DFT results

compound & symmetry & case & theory & remark & result \\
\hline
reaction cyclo[C(CCHO)CCHCHCH]* → cyclo[C(CCH)CCHCHCH]* + O* on Rh(211) precovered with 15.0 O per nm² & - & surface cell area 1.07 nm² & RPBE//rev-vdW-DF2 & not checked against measurements; the surface itself rearranges; the layer rearranges into a higher form than its reference, and a lower one may exist; the search may have missed a lower arrangement of the layer & ΔE$_{rxn}$ (species adsorbed separately) 1.34 eV \\
a single W adatom on Cu(111) with Al in a quarter of its top layer & - & - & transition-state theory on r2SCAN+rVV10 & not checked against measurements; functionals disagree on its spin; the added element's arrangement is assumed; the prefactor is assumed, and may be tenfold off & single-path rate of place exchange between adatom and surface atom at 25 °C 0.40 s⁻¹; single-path rate of place exchange between adatom and surface atom at 100 °C 130 s⁻¹; single-path rate of place exchange between adatom and surface atom at 250 °C 95000 s⁻¹; single-path rate of place exchange between adatom and surface atom at 400 °C 3.7e+06 s⁻¹ \\
α-calcium fluoride & - & interstitial gold (Au$_\text{i}$), Δμ$_{i}$ = 0 for all elements, relative to the elemental phases & r2SCAN with HSE06 band edges & a lower state may be missing; not checked against measurements & defect formation enthalpy with the Fermi energy at midgap 5.27 eV; preferred defect charge q with the electron chemical potential at mid-gap 1 e \\
amorphous mixed oxide of indium, gallium and zinc in the atomic proportions 3:1:2 & - & Zn atom (bonded to 3 O; to 4 O without the defect; 1.80 Å from the defect) at an O vacancy (charge 0; the missing O was bonded to 1 In and 2 Zn; nearest metals Zn at 1.7 Å, Zn at 1.8 Å, In at 1.8 Å, In at 3.2 Å and Ga at 3.5 Å) & r²SCAN & not checked against measurements; a learned potential made the glass; with the core hole its sign may differ & ΔE$_{B}$(Zn 1s, initial state) with respect to the pristine-film Zn average 1.06 eV; ΔE$_{B}$(Zn 1s, initial state) with respect to the same site in the defect-free cell 1.04 eV \\
HZO & Pc, #7 & yttrium-on-zirconium substitution (Y$_\text{Zr}$), M$_{tot}$ = 1 μ_B at q = 0, M$_{tot}$ = 0 μ_B at q = -1 & HSE06 & the same atoms are lower as another defect; such barriers missed their lab check, and real ones can be far lower & classical electron trapping barrier from configuration-coordinate potential energy curves, defect charge 0 before capture 1.97 eV \\
4H-SiC (P63mc) with a substitutional Cd concentration of 3.0×10²¹/cm³ (6.25% of Si lattice sites) & - & neutral dopant in a periodic supercell, hexagonal site with 4 C neighbors, undoped r2SCAN lattice parameters, 3m site symmetry, without SOC & r²SCAN & not checked against measurements; another form is close in energy, and other methods may prefer it; the valence band edge is ill-defined & computed second-lowest majority-spin in-gap impurity band, mean energy above the VBM 0.59 eV; computed E − E$_{V}$ at the bottom of the second-lowest majority-spin in-gap impurity band 0.050 eV; computed maximum energy of the second-lowest majority-spin in-gap impurity band above the VBM 0.89 eV; filling of the second-lowest majority-spin dopant-induced band in the gap 34 %; fraction of the second-lowest majority-spin impurity band in the gap localized on Cd 21 %; weight of the second-lowest majority-spin in-gap impurity band on the atoms neighboring Cd 57 % \\
CH3CHI adsorbed on Ru(0001) precovered with 0.6 cymene per nm² & - & 1.59 nm² cell, cymene: p-cymene & RPBE//rev-vdW-DF2 & the same calculation in rev-vdW-DF2 missed its lab check on clean surfaces; the clean surface's cell may differ in width & adsorption energy relative to that on the clean surface (positive = destabilized) 0.03 eV \\
reaction WBr5(g) + 15/17 (CH3)3CNH2(g) → W(s) + 20/17 CH3CCH(g) + 0.4412 N2(g) + 5 HBr(g) & - & - & ωB97M-V with measured sublimation enthalpies & this method missed its lab check & change in enthalpy on reaction, ΔH, at 298 K 3.40 eV \\